DFT-PBEsol gives neutral Ge on the Cu site (next to 12 Cu) in Cu7Ge (space group Fm-3m, cubic) (32-atom cell) a near-Fermi-level density of states (DOS, window half-width ≈ 0.4 eV) of 0.312 states/eV per atom.
r²SCAN-L gives Sb substituting for Sn (site 1 of 4) in SrY2Sn9 (space group P4/mmm) (1 in 18) a near-Fermi-level density of states (DOS, window half-width ≈ 0.4 eV) of 0.510 states/eV per atom.
WC predicts that SnPt2STe4Se (space group Cm) has a near-Fermi-level density of states (DOS, window half-width ≈ 0.4 eV) of 0.338 states/eV per atom.
MVS predicts that NiBiTe (space group P3m1, trigonal) has a near-Fermi-level density of states (DOS, window half-width ≈ 0.4 eV) of 0.427 states/eV per atom.
DFT-r2SCAN predicts that ordered Ba0.5Sr0.25Ca0.25 (space group F-43m, cubic) has a near-Fermi-level density of states (DOS, window half-width ≈ 0.4 eV) of 1.387 states/eV per atom.
DFT-HSE06 predicts that a substitutional Nb impurity at the Mo site (site 2 of 2) in Mo2Ir5Pt (space group Amm2, orthorhombic) (1 in 8) has a near-Fermi-level density of states (DOS, window half-width ≈ 0.4 eV) of 0.532 states/eV per atom.
DFT-PBEsol predicts that a substitutional S impurity at the N site in Ti4C3N (space group Pm-3m, cubic) (1 in 4) has a near-Fermi-level density of states (DOS, window half-width ≈ 0.4 eV) of 0.272 states/eV per atom.
r²SCAN+D3(BJ) predicts that a neutral As-on-Pd antisite (11-fold site) in ZrPd5As (space group P4/mmm) (28-atom cell) has a near-Fermi-level density of states (DOS, window half-width ≈ 0.4 eV) of 0.422 states/eV per atom.